Simulation summary

Q: What does r2SCAN give for Ta$_2$Nb$_6$W (space group P$\bar{1}$, #2)?
A: The (ρλ)_max (worst transport axis) is 6.65 ×10⁻¹⁶ Ω m².

Q: What does r2SCAN give for BaSrCuSi$_3$ (space group Fmmm, #69)?
A: The (ρλ)_max (worst transport axis) is 138 ×10⁻¹⁶ Ω m².

Q: What does r2SCAN give for Zr$_4$C$_2$SbTe (space group P$\bar{6}$m2, #187)?
A: The (ρλ)_max (worst transport axis) is 41.9 ×10⁻¹⁶ Ω m².

Q: What does r2SCAN give for BaPd$_{12}$B$_6$ (space group R$\bar{3}$m, #166)?
A: The (ρλ)_max (worst transport axis) is 22.0 ×10⁻¹⁶ Ω m².